Simulation summary

Crystal, System, Theory, Remark, Quadrupole coupling constant C_Q of ¹¹⁵In [MHz]
amorphous InGaZnO4 of low density (5.24 g/cm³), "In atom (bonded to 5 O; 2.66 Å from the defect) at interstitial H (charge +1; as a hydroxyl; nearest metals Ga at 2.5 Å, Ga at 2.6 Å, Zn at 2.6 Å, In at 2.7 Å and Ga at 2.9 Å)", LAK on r2SCAN geometries, "such values missed their lab check, which had only other elements; a learned potential made the glass; the sign means little, as η is near 1", 245